First-principles data

Crystal, Space group, Theory, DOS at E_F [per eV per atom]
Y3Ni4Al2, C2/m, DFT-r2SCAN, 0.59